Computed values

crystal, space group, theory, remark, energy of mixing from In2Si2O7 and Sc2Si2O7 in the C2/m structure [meV/atom]
ScInSi2O7, C2, DFT (LDA), doubtful: it includes the strain energy of another functional's geometry, 2.106